Computed values

Ag3TaTe2Se2(100) surface in Cmm2, #35, outermost layer Te, subsurface a half-occupied layer of Ag and AgTaSe2, from the bulk band edges | HSE06 | ionization energy 5.97 eV
Ag2InGaTe2Se2 in C2, (11-1) surface, ending in Ag over Se, from the bulk band edges | r2SCAN+rVV10 | ionization energy 5.35 eV
Sr2Si5N8(010) surface in Pmn21, #31, outermost layer Si, subsurface 2 N, from the bulk band edges | HSE06 | ionization energy 4.82 eV
RbNaTiO3(101) surface in C2/c, #15, outermost layer O, subsurface RbNaTiO, from the bulk band edges | r2SCAN | ionization energy 5.45 eV
hafnium triselenide (HfSe3) in P21/m, #11, (10-1) surface, outermost layer Se, subsurface 2 Se, from the bulk band edges | HSE06 | ionization energy 5.52 eV
Ba2Y2O5(010) surface in C2/m, #12, outermost layer Ba2Y2O5, subsurface Ba2Y2O5, from the bulk band edges | HSE06 | ionization energy 4.39 eV
ordered Hg0.5Cd0.5Te(010) surface in Pmn21, #31, outermost layer a half-occupied layer of HgTe, subsurface HgTe, from the bulk band edges | r2SCAN+rVV10 | ionization energy 5.19 eV
CuAs2O6 in C2/c, (110) surface, ending in O (out of AsO) over As (out of AsO) and 2 O, from the bulk band edges | r2SCAN | ionization energy 8.20 eV
PbSb2O6-type calcium metaantimonate(10-10) surface, outermost layer a half-occupied layer of CaO2, subsurface Sb, from the bulk band edges | r2SCAN | ionization energy 7.59 eV
anti-Ruddlesden-Popper Na4OI2(210) surface, outermost layer Na4OI2, subsurface Na4OI2, from the bulk band edges | HSE06 | ionization energy 5.06 eV
GdYO3 in Pnma, (012) surface, ending in YO over O, from the bulk band edges | HSE06 | ionization energy 5.71 eV
CsVF4(10-1) surface in P2/c, #13, outermost layer Cs2F2, subsurface 3 F, from the bulk band edges | HSE06 | ionization energy 4.89 eV
Ca2Sn3O8(001) surface in C2/m, #12, outermost layer Ca, subsurface 2 O, from the bulk band edges | r2SCAN | ionization energy 5.92 eV
SrCaYBiO6(001) surface in P-1, #2, outermost layer 2 O, subsurface YBi, from the bulk band edges | HSE06 | ionization energy 6.65 eV
sodium orthoantimonate (Na3SbO4) in P2/c, #13, (010) surface, outermost layer Na, subsurface Na and 2 O, from the bulk band edges | r2SCAN | ionization energy 4.95 eV
Sr2MgWO6 in Fm-3m, (100) surface, ending in half a plane of Sr2O2 over MgWO4, from the bulk band edges | r2SCAN | ionization energy 4.13 eV